At the r2SCAN meta-GGA level, CsMnFeCl6 in P-31c, no. 163 (remark: not the ground state) shows a cell volume per atom of 31.1 Å³ per atom.